SnGeO<sub>4</sub> (Cmmm), (010) facet, 13.3 Å thick layer by PBE+D3 (remark: doubtful: it includes the strain energy of another functional's geometry) => surface energy γ 1.2 J/m²
Zn<sub>5</sub>Se<sub>4</sub>Te (I-4m2), (100) facet, 6.1 Å thick layer by BLYP+D3(BJ) => surface energy γ 0.7 J/m²
AgCu2AuSn2 (I4mm), (100) surface, 4.2 Å film by PBE+D3 (remark: doubtful: it includes the strain energy of another functional's geometry) => surface energy γ 1.1 J/m²
PdAu (P-6m2), (11-20) facet, 4.2 Å thick layer by EAM (force field) => surface energy γ 1.5 J/m²
CsAgF<sub>3</sub> (I4/mcm), (100) facet, 12.6 Å thick layer by DFT (PBEsol) => surface energy γ 0.3 J/m²
TaNb<sub>2</sub>C<sub>3</sub> (P-3m1), (10-10) facet, 11.0 Å thick layer by DFT (PBE) => surface energy γ 3.1 J/m²
D019 Ti<sub>3</sub>Sn, (0001) facet, 4.7 Å thick layer by DFT (PBE) (remark: doubtful: it includes the strain energy of another functional's geometry) => surface energy γ 1.5 J/m²
Ca<sub>3</sub>S<sub>2</sub>Se (P-6m2), (11-20) facet, 4.0 Å thick layer by PET-OMat-S (machine-learned potential) => surface energy γ 0.6 J/m²
CoNi<sub>4</sub>Al<sub>5</sub> (P4/m), (110) facet, 13.7 Å thick layer by EAM (force field) => surface energy γ 2.5 J/m²
tellurium (P3<sub>1</sub>21), (0001) facet, 4.0 Å thick layer by PW91+SOC (remark: doubtful: it includes the strain energy of another functional's geometry) => surface energy γ 0.3 J/m²
NbVO5 (Cm), (010) surface, 3.7 Å film by MACE-MPA-0+D3(BJ) (machine-learned potential) => surface energy γ 0.7 J/m²
NaAuSe (P6<sub>3</sub>/mmc), (11-20) facet, 6.6 Å thick layer by PET-OMAD-S (machine-learned potential) => surface energy γ 0.3 J/m²